DFT results

O vacancy with added 2 F near the interface of Al-doped HfO2/SiO2 on Si(001), 0.5 Å into the amorphous SiO2 from interface 2, the first interface of SiO2 with HfO2 by r²SCAN (remark: one site in one model; not checked against measurements) => binding energy (positive if bound) relative to 2 separate atoms of interstitial F 1.5 Å into the amorphous SiO2 (Fermi level at the VBM of Si) 2.43 eV, binding energy (positive if bound) relative to 2 separate atoms of interstitial F 1.5 Å into the amorphous SiO2 (Fermi level at mid-gap of Si) 1.67 eV, binding energy (positive if bound) relative to 2 separate atoms of interstitial F 1.5 Å into the amorphous SiO2 (Fermi level at the CBM of Si) 0.91 eV